DFT results

With r2SCAN meta-GGA, we obtain for a Pd₂Au₃Ag(100) slab (C2/m) (d_slab = 4.6 Å) a ⟨dNN⟩ of 2.806 Å, a z_max − z_min of the slab's atomic positions of 2.570 Å and a smallest interatomic separation of 2.751 Å.